Within PBEsol on r²SCAN+rVV10 geometries, a free-standing (001) film of 6 cation layers cut from polar orthorhombic (Pca21) ZrO2 (polar axis c, with 3 H2O taken up on each face per 27 Å² cell, faces named by its polarization as cut) (remark: the same calculation in r2SCAN+rVV10 missed its lab check; the film left that phase as it relaxed, and what it became depends on the search; rough, as the bare film leaves this phase) is found to have an adsorption energy per H2O relative to the bare film (negative if favorable) of -1.212 eV.
Within r²SCAN on r²SCAN+rVV10 geometries, a free-standing (001) slab of tetragonal (P42/nmc) HfO2 with 4 cation layers (indexed on a 3.6 × 3.6 × 5.2 Å cell, with 2 H2O taken up on each face per 25 Å² cell) (remark: the same calculation in r2SCAN+rVV10 missed its lab check; the film left that phase as it relaxed, and what it became depends on the search) is found to have an adsorption energy per H2O relative to the bare film (negative if favorable) of -1.417 eV.
a Pca2_1 Hf0.5Zr0.5O2 (001) slab in vacuum (6 cation layers) (polar axis c, Hf and Zr in alternate planes, with 1 × (O replaced by NH) on each face per 26 Å² cell, faces named by its polarization as cut) was studied in r²SCAN on r²SCAN+rVV10 geometries (remark: not checked against measurements; the film left that phase as it relaxed, and what it became depends on the search; rough, as the bare film leaves this phase), where its total-energy change per substitution of NH for O on the bare film, with uptake of NH3 and release of H2O (negative when energetically favoured) equals 0.964 eV.